{"compound": "transition state for diffusion of P into the Mo/Si-terminated tetragonal MoSi2(110) surface", "system": "1.9 P atoms/nm², between the most stable surface site and the most stable site 2.15–4.3 Å below the surface", "method": "rev-vdW-DF2", "remark": "the saddle leads to a state with a displaced host atom", "signed vertical distance of P above the clean slab's top atoms [Å]": -3.24, "shortest P–Si distance [Å]": 2.15, "shortest P–Mo distance [Å]": 2.21, "atoms-in-molecules (AIM) charge of phosphorus [e]": -1.25}
{"compound": "activated complex for phosphorus diffusion into the silicon-terminated (011) face of PtSi", "system": "lattice parameters b < a < c, 1.3 P atoms per nm², connecting the favoured on-surface site and the favoured site in the top 2.37 Å", "method": "rev-vdW-DF2", "remark": "the saddle leads to a state with a displaced host atom", "signed vertical distance of P above the clean slab's top atoms [Å]": -1.92, "shortest P–Si distance [Å]": 2.24, "shortest P–Pt distance [Å]": 2.28, "atoms-in-molecules (AIM) charge of phosphorus [e]": -0.69}